Simulation summary

Crystal & Symmetry & Functional & Remark & Energy of mixing from Al2O3 and Ga2O3 in the C2/m structure [meV/atom] \\
\hline
monoclinic AlGaO3 & C2/m & r2SCAN & doubtful: it includes the strain energy of another functional's geometry & -4.430 \\
ordered Al1.5Ga0.5O3 & Cm & MACE-MPA-0+D3(BJ) (machine-learned potential) & - & 1.879 \\
ordered Al0.5Ga1.5O3 & Cm & PBE & - & 1.250 \\